- hexagonal boron nitride with substitutional carbon at B(0,0), B(1,0), B(1,1), N(0,-1), N(0,0) and N(1,1), oxygen at N(2,1) and beryllium at B(1,-1) under an applied strain of (+3%, −1%): PBE ZPL position 2.120 eV, Huang-Rhys factor S 0.875, Stark difference dipole 2.96 D, T_1 energy above the ground state 1.96 eV
- NV⁻ in 3C-SiC with cap Ge and back C at (−2, −2, +1.6)% strain: r²SCAN ZPL position 1.323 eV, Huang-Rhys factor S 1.70, τ_rad 30.2 ns
- singly negative NV centre in zinc-blende SiC subjected to a lattice strain of (+0.75, +0.75, +2) percent: ΔSCF r²SCAN ZPL position 0.9902 eV
- NV⁻ (diamond host, strain (+2, +2, +2)%): ΔSCF r²SCAN ZPL position 1.688 eV